DFT results

Compound & Space group & System & Theory & Remark & Result \\
\hline
wurtzite AlN with Ca on 8.33% of the cation sites and Hf on 8.33% of the cation sites & - & (0001) film at +3% biaxial strain, one quasi-random Al40Ca4Hf4N48 cell & PBEsol & not checked against measurements & longitudinal wave velocity along the c axis at constant electric displacement 8.07 km/s \\
monoclinic HfO$_2$ & P2$_1$/c & Ca–N complex (Ca$_\text{Hf}$–N$_\text{O}$), charge +2, at a 3-fold site of O, C1 symmetry, local vibrational mode: the 2nd highest of 2, an asymmetric O-N-O stretch & RPBE at r2SCAN's lattice & its lab check passed, but had no case like this & harmonic wavenumber ν̃ 852 cm^-1 \\
gas-phase dissociative electron attachment e⁻ + HfCl2(OMe)2 → HfCl2(OMe) + OCH3⁻ & - & - & B2GP-PLYP-D3(BJ)//ωB97X-D3(BJ) & not checked against measurements & thermochemical reaction threshold ΔE(0 K) 3.85 eV \\
GaP & - & H interstitial (H$_\text{i}$), charge -1, no free-carrier scattering & r2SCAN + T-matrix and Boltzmann transport & this method missed its lab check on dopants that give free carriers; the defect's scattering is probably a little low; may not be converged in the phonon mesh & critical defect density n$_c$ for a 10% loss of lattice thermal conductivity (LTC) at 300 K 1e+18 per cm³; critical defect density n$_c$ for a 50% loss of lattice thermal conductivity (LTC) at 300 K 3.4e+19 per cm³ \\
amorphous Ga$_2$O$_3$ & - & interstitial H (charge 0; as a hydroxyl; nearest metals Ga at 2.1 Å, Ga at 2.5 Å, Ga at 2.6 Å, Ga at 3.0 Å and Ga at 3.0 Å) & r²SCAN & not checked against measurements; a learned potential made the glass; it may ionize in a larger cell; this form is never the stable one in HSE06 & standard deviation of the full EPR spectrum due to In, Ga and H hyperfine splittings 99.4 mT; rms width of the whole ESR spectrum from In, Ga and H hyperfine coupling with the dominant nucleus omitted 10.2 mT; spin participation ratio (as a fraction of a cell of about 180 atoms) 0.033 \\
V substituting for Ru in amorphous Ru$_{50}$Ta$_{50}$ & - & mean over sites & RPBE on r2SCAN geometries & the same calculation in r2SCAN missed its lab check; a learned potential made the glass; only 1 site gave a value; sites were chosen for an easy hop of the host's atom & vacancy-hop activation energy relative to Ru self-diffusion (migration barrier difference minus binding energy) 0.05 eV \\
gaseous CdCl2 & - & name: cadmium dichloride & ωB97X-D3(BJ) & - & zero-point energy 0.059 eV \\
Mg_Ti at the 180° (100) domain wall in tetragonal PbTiO$_3$ & - & with a and b clamped to SrTiO3, charge -2, defect at (0.5, 0.5, 0.5) of the non-polar parent's cell, one defect per 65 Å² of wall, wall moving held flat & PBEsol on r2SCAN+rVV10 geometries & not checked against measurements & activation energy for motion of an equal area of pristine domain wall 0.317 eV \\